When a Ga atom (bonded to 4 O; 3.65 Å from the defect) at an O vacancy holding two H (charge 0; as two H on metals; the missing O was bonded to 3 Ga; nearest metals Ga at 2.1 Å, Ga at 2.3 Å, Ga at 2.9 Å, Zn at 3.0 Å and Ga at 3.2 Å) in amorphous In-Ga-Zn-O (In:Ga:Zn = 1:4:1) is calculated with r2SCAN (remark: such values missed their lab check; a learned potential made the glass; includes a lasting rearrangement of the glass), the quadrupole coupling C_Q of ⁷¹Ga is -18.9 MHz and the field-gradient asymmetry η is 0.59.